Simulation summary

crystal; system; functional; remark; result
clean TiN(100); inhibitor layer of imidazole (bound by imidazole → C3H3N2* + ½ H2), 1.78 nm² of surface per supercell; RPBE//r²SCAN+rVV10; r2SCAN+rVV10 missed its lab check on layers' densities and losses; "reaction energy per added molecule (from 0 to 0.6 per nm²) -0.12 eV; reaction energy per added molecule (from 0.6 to 1.1 per nm²) 0.15 eV; reaction energy per added molecule (from 1.1 to 1.7 per nm²) -0.01 eV; reaction energy per added molecule (from 1.7 to 2.2 per nm²) 0.09 eV; reaction energy per added molecule (from 2.2 to 3.4 per nm²) 0.42 eV; reaction energy per added molecule (from 3.4 to 3.9 per nm²) 0.45 eV"
bare m-HfO2(001) surface; ordered monolayer of the amine C6H7N (R-NH2 → RNH2*, R = phenyl); BEEF-vdW on rev-vdW-DF2 geometries; "not checked against measurements; a small difference, which magnifies errors; at one density or more, includes a rearrangement of the surface"; reaction energy per added molecule (on going from 2.53 to 3.79 per nm², negative if favourable) -1.0 eV
Cu(111) (clean surface); inhibitor layer of (dimethylamino)dimethyl(octyl)silane (bound by SiMe2(nOct)(NMe2) → SiC12H28N* + ½ H2), 1.48 nm² of surface per supercell; optB88-vdW//r²SCAN+rVV10; r2SCAN+rVV10 missed its lab check on layers' densities and losses; "reaction energy per added molecule (from 0 to 0.7 per nm²) -0.91 eV; reaction energy per added molecule (from 0.7 to 1.3 per nm²) -0.78 eV; reaction energy per added molecule (from 1.3 to 2 per nm²) 0.23 eV"
adsorbate-free W(110) surface; ordered monolayer of the carboxylic acid C3H6O2 (R-COOH → RCOO* + ½ H2, R = ethyl); rev-vdW-DF2; "not checked against measurements; a small difference, which magnifies errors; at one density or more, a carboxylate has bent over, and binds through its carbon too"; reaction energy per added molecule (on going from 3.54 to 4.04 per nm², negative if favourable) -2.5 eV
non-crystalline Al2O3 with 7.2 surface OH groups per square nanometer; inhibitor layer of HCOOH (bound by HCOOH + OH* → CHO2* + H2O), 1.11 nm² of surface per supercell; r²SCAN+rVV10; "this method missed its lab check on layers' densities and losses; one patch of a glass that a learned potential made; sensitive to the site; the slab has a lower form"; "reaction energy per added molecule (from 0 to 0.9 per nm²) -0.70 eV; reaction energy per added molecule (from 0.9 to 1.8 per nm²) -0.77 eV; reaction energy per added molecule (from 1.8 to 2.7 per nm²) -0.08 eV; reaction energy per added molecule (from 2.7 to 3.6 per nm²) -0.38 eV; reaction energy per added molecule (from 3.6 to 4.5 per nm²) -0.07 eV; reaction energy per added molecule (from 4.5 to 5.4 per nm²) 0.41 eV"
dried amorphous SiO2 surface exposing strained Si sites (free OH density 1.4 nm⁻²); inhibitor layer of aniline (bound by aniline → C6H6N* + H*, opening a bond of the surface), 1.45 nm² of surface per supercell; HSE06-D3(BJ)//r²SCAN+rVV10; "r2SCAN+rVV10 missed its lab check on layers' densities and losses; one patch of a glass that a learned potential made; sensitive to the site; the slab has a lower form"; reaction energy per added molecule (from 0 to 0.7 per nm²) -2.81 eV
adsorbate-free Ru(0001) surface; ordered monolayer of the phosphonic acid C6H7O3P (R-PO(OH)2 → RPO3H* + ½ H2, R = phenyl); BEEF-vdW on rev-vdW-DF2 geometries; "not checked against measurements; a small difference, which magnifies errors"; "reaction energy per added molecule (on going from 3.17 to 3.97 per nm², negative if favourable) -2.0 eV; reaction energy per added molecule (on going from 3.97 to 4.54 per nm², negative if favourable) -0.9 eV"
Mo(110) (clean surface); inhibitor layer of butylamine (bound by BuNH2 → C4H10N* + ½ H2), 1.54 nm² of surface per supercell; rev-vdW-DF2//r²SCAN+rVV10; r2SCAN+rVV10 missed its lab check on layers' densities and losses; "reaction energy per added molecule (from 0 to 0.7 per nm²) -1.66 eV; reaction energy per added molecule (from 0.7 to 1.3 per nm²) -1.58 eV; reaction energy per added molecule (from 1.3 to 2 per nm²) -1.55 eV; reaction energy per added molecule (from 2 to 2.6 per nm²) -1.57 eV; reaction energy per added molecule (from 2.6 to 3.3 per nm²) -1.50 eV; reaction energy per added molecule (from 3.3 to 3.9 per nm²) -1.70 eV"